DFT results

crystal  symmetry  case  method  azimuthally averaged tensile surface stress [N/m]
NbNiAs  Pnma  (001) surface, ending in Nb over As  r2SCAN meta-GGA  2.8
HoNiO3  Pnma  (100) surface, ending in 2 O over Ho  r2SCAN meta-GGA  1.3
tetragonal GdPd2Ge2  No. 139  (001) face, a half layer of Gd termination above Ge  r2SCAN meta-GGA  0.3
Na3POS3  Cmc21  (010) surface, ending in Na2S over NaS2  r2SCAN meta-GGA  0.2
orthorhombic Pt7Zn12  No. 55  (100) face, a half layer of Zn termination above Zn, Zn, 3 Zn, 2 Pt, 3 Pt, 2 Pt, 3 Zn, Zn, Zn and 2 Zn  r2SCAN meta-GGA  2.7
orthorhombic Ta4SiC2  No. 63  (100) face, Ta4SiC2 termination above Ta4SiC2  r2SCAN meta-GGA  2.5
Ba3MoN3  P63/m  (10-10) surface, ending in Ba over N  r2SCAN+rVV10  0.7
orthorhombic BaAg  No. 62  (100) face, Ag termination above Ba  r2SCAN meta-GGA  0.0